Q: What does r²SCAN give for TiFeAl2 (P4/mmm)?
A: The largest spin magnetic moment in an atom-centered sphere is 2.59 Bohr magnetons.

Q: What does r²SCAN+U+rVV10 give for trigonal thallium manganese tin bromide (TlMnSnBr6) (No. 149)?
A: The distance to the convex hull is 85 meV atom⁻¹, the theoretical density is 4.72 g/cm^3 and the formation energy E_f calculated with spin–orbit coupling (SOC) is -0.898 eV atom⁻¹.

Task: estimate the r²SCAN result for tetragonal Fe-Zn-Ga compound Fe2ZnGa (No. 123).
Answer: gallium electric field gradient (Vzz) -3.42 ×10²¹ V/m², Ga-site field-gradient asymmetry parameter 0.00, Ga NQCC (absolute value) 14.1 MHz and highest nuclear quadrupole resonance frequency of gallium 7.07 MHz

Task: estimate the r²SCAN+rVV10 result for rhombohedral rubidium thallium lanthanum sulfide (Rb4TlLa3S8) (No. 166).
Answer: DOS effective mass md* of the conduction band 0.30 mₑ, NC (300 K) 4.1e+18 per cm³, E_CB2 − E_CB1 2.26 eV, effective mass of a hole (m*h) 2.0 mₑ, hole density-of-states effective mass 5.8 mₑ and effective DOS Nv (T = 300 K) 3.5e+20 per cm³

Task: estimate the r²SCAN+rVV10 result for trigonal cesium strontium calcium bromide (Cs3Sr2CaBr9) (No. 164).
Answer: strontium electric field gradient (Vzz) -0.109 ×10²¹ V/m², Sr-site field-gradient asymmetry parameter 0.00, Sr NQCC (absolute value) 0.806 MHz, highest nuclear quadrupole resonance frequency of strontium 0.134 MHz, calcium electric field gradient (Vzz) 0.07 ×10²¹ V/m² and Ca-site field-gradient asymmetry parameter 0.00

Q: What does r²SCAN give for La2NiPd3Ge4 (P-4m2)?
A: The D(EF) is 0.59 per eV per atom.

Task: estimate the r²SCAN+rVV10 result for Sb-121 Mossbauer data on rhombohedral KLi2SbCl6 (No. 148).
Answer: isomeric shift of Sb referred to InSb -10.93 mm/s, electric quadrupole interaction parameter eQV_zz for antimony -0.43 mm/s, antimony electric field gradient (Vzz) 0.97 ×10²¹ V/m² and Sb-site field-gradient asymmetry parameter 0.00

Task: estimate the r²SCAN result for tetragonal chromium boride (Cr3B2) (No. 127).
Answer: boron electric field gradient (Vzz) 0.23 ×10²¹ V/m², B-site field-gradient asymmetry parameter 0.88, B NQCC (absolute value) 0.227 MHz and highest nuclear quadrupole resonance frequency of boron 0.127 MHz

Q: What does r²SCAN give for hexagonal yttrium cobalt arsenide (YCo6As4) (No. 187)?
A: The largest spin magnetic moment in an atom-centered sphere is 1.14 Bohr magnetons.

Q: What does r²SCAN+rVV10 give for Sr2Au4SnSb3 (P-4m2)?
A: The optical reflectivity R at 450 nm is 47 %, the optical reflectivity R at 550 nm is 50 %, the optical reflectivity R at 633 nm is 47 % and the optical reflectivity R at 650 nm is 46 %.

Q: What does r²SCAN+rVV10 give for monoclinic Pd-Pt-Bi compound PdPtBi6 (No. 12)?
A: The mean Bader charge on palladium atoms is -0.52 e, the mean Bader charge on platinum atoms is -0.86 e and the mean Bader charge on bismuth atoms is 0.23 e.

Q: What does r²SCAN give for tetragonal Mn-Fe-Sn compound MnFeSn4 (No. 97)?
A: The D(EF) is 0.46 per eV per atom.

Q: What does r²SCAN give for orthorhombic Zr-Ta-Ru compound Zr5TaRu6 (No. 71)?
A: The modulus of rigidity is 86.5 GPa, the modulus of elasticity is 227 GPa, the Poisson coefficient is 0.31, the theoretical density is 10.1 g/cm^3, the bulk modulus −V(∂P/∂V) is 203 GPa and the universal anisotropy is 0.26.

Q: What does r²SCAN give for orthorhombic Ba-Sn compound BaSn5 (No. 71)?
A: The spectral extent of optical hyperbolicity is 0.00 eV and the interband ε2 averaged over 800–2500 nm is 49.

Q: What does r²SCAN+rVV10 give for rhombohedral UHSeBr (No. 160)?
A: The formation enthalpy is -1.26 eV atom⁻¹.

Task: estimate the r²SCAN result for Na6HgCl8 (Fm-3m).
Answer: calculated bandgap 3.17 eV

Task: estimate the HSE06 result for trigonal cesium manganese indium chloride (CsMnInCl6) (No. 149).
Answer: maximum absolute local magnetic moment on Mn (atomic-sphere integration) 4.50 Bohr magnetons

Q: What does r²SCAN+rVV10 give for monoclinic C14H14S2 (No. 4)?
A: The mean atomic volume is 10.1 Å3/atom.

Q: What does r²SCAN+SOC give for tetragonal Y-Co-In compound Y3Co2In (No. 123)?
A: The m_orb(Co) for M ∥ c is 0.055 Bohr magnetons and the orbital magnetic moment of cobalt with spins along the a axis is 0.059 Bohr magnetons.

Task: estimate the r²SCAN+U result for trigonal CdMnTeO6 (No. 163).
Answer: Mn spin moment magnitude (with SOC) 2.62 Bohr magnetons and net spin moment μS from a spin-orbit calculation 3.00 μB per formula unit

Q: What does r²SCAN+rVV10 give for C13H17NO2S (P-1)?
A: The N 2p orbital occupancy per atom is 3.7, the mean energy of the filled nitrogen 2p states measured from the valence band edge is -2.99 eV, the S 3p orbital occupancy per atom is 3.9 and the mean energy of the filled sulfur 3p states measured from the valence band edge is -2.34 eV.

Task: estimate the r²SCAN result for monoclinic Ca3Gd2Sb3O14 (No. 12).
Answer: formation enthalpy -2.59 eV atom⁻¹

Q: What does HSE06 give for Li8TaO6 (P-1)?
A: The maximum absolute local magnetic moment on Ta (atomic-sphere integration) is 0.38 Bohr magnetons.

Q: What does HSE06 give for orthorhombic Fe2GaO2(BO3) (No. 55)?
A: The calculated minimum vertical gap between the valence and conduction bands is 2.89 eV.

Q: What does r²SCAN give for cubic Hf-Ti-Ir-Cu compound HfTiIrCu (No. 216)?
A: The dip position in the reflection spectrum is 470 nm and the reflectivity at the dip is 28 %.

Q: What does r²SCAN+rVV10 shifted to the HSE06 gap give for Cs3KTe2 (P-4m2)?
A: The refractive index perpendicular to the c axis at 589 nm is 2.02 and the refractive index nc at 589 nm is 2.03.

Task: estimate the r²SCAN+U result for YbCoO3 (Pnma).
Answer: Yb 5d orbital occupancy per atom 1.1, mean energy of the filled ytterbium 5d states measured from the valence band edge -3.53 eV, Yb 4f orbital occupancy per atom 13, mean energy of the filled ytterbium 4f states measured from the valence band edge -1.43 eV, Co 3d orbital occupancy per atom 7.1 and mean energy of the filled cobalt 3d states measured from the valence band edge -2.63 eV

Q: What does r²SCAN give for monoclinic Pd-Pt-Cu compound Pd2Pt4Cu (No. 12)?
A: The interband ε2 at 0.5 eV is 240, the interband ε2 at 0.75 eV is 113, the interband ε2 at 1 eV is 66, the interband ε2 at 1.25 eV is 45, the interband ε2 at 1.5 eV is 35 and the interband ε2 at 2 eV is 21.

Q: What does r²SCAN give for cubic Mn-Pt-Cu compound MnPt6Cu (No. 225)?
A: The bulk modulus K is 233 GPa.

Q: What does r²SCAN+rVV10 give for orthorhombic cesium gadolinium beryllium sulfide (CsGdBeS3) (No. 63)?
A: The AFM ordering temperature (TN) is 4.1 K, the magnetic ordering temperature in the mean-field approximation is 10 K, the Weiss temperature θW is -9.7 K, the bandwidth of spin-wave excitations is 0.74 meV and the maximum magnon propagation speed is 0.43 km/s.

Task: estimate the r²SCAN result for Y5NiS4 (C2/m).
Answer: ħω_p 2.52 eV, √⟨v_F²⟩ 3.18 ×10⁵ m/s, ρλ 28.2 ×10⁻¹⁶ Ω m², min. plasma freq. 1.77 eV, largest principal plasma frequency 2.85 eV and product of resistivity and electron mean free path along the most favourable axis 22.2 ×10⁻¹⁶ Ω m²

Q: What does r²SCAN give for tetragonal strontium iridium boride (SrIr4B4) (No. 86)?
A: The ħω_p is 2.88 eV, the √⟨v_F²⟩ is 2.76 ×10⁵ m/s, the ρλ is 19.4 ×10⁻¹⁶ Ω m², the min. plasma freq. is 1.67 eV, the largest principal plasma frequency is 4.39 eV and the product of resistivity and electron mean free path along the most favourable axis is 9.77 ×10⁻¹⁶ Ω m².